DFT results

Formula & Symmetry & Theory & K0 [GPa] & observed \\
\hline
hcp palladium & P63/mmc, #194 & DFT (PBEsol) & 202 & Pd (fcc, Fm-3m): bulk modulus = 180.8 GPa \\
ordered In0.25Al0.75As & Pm, #6 & DFT (PBEsol) & 68 & - \\
Li2Cd2PBi & R3m, #160 & SevenNet-l3i5 (machine-learned potential) & 34 & - \\
InGa2Sb3 & Pmm2, #25 & DFT (PBEsol) & 48 & - \\
WMo2Ta & P4/mmm, #123 & DFT (r2SCAN) & 269 & - \\
Ni5Sn & C2/m, #12 & DFT (PBEsol) & 203 & - \\
Y3LiAl2 & P4/mmm, #123 & DFT (PBEsol) & 48 & - \\
TiMoCAs & P-6m2, #187 & DFT (PBEsol) & 217 & - \\
Zr4GaSiC2 & P-6m2 & PET-OMAD-S (machine-learned potential) & 133 & - \\
ordered Hg0.75Zn0.25Se0.25Te0.75 & Pmm2, #25 & Stillinger-Weber (force field) & 47 & - \\
CuAg2SnTe4 & I-42m, #121 & SevenNet-l3i5 (machine-learned potential) & 38 & - \\
Rb2HgGeSe4 & I-42m & PET-OMat-S (machine-learned potential) & 17 & - \\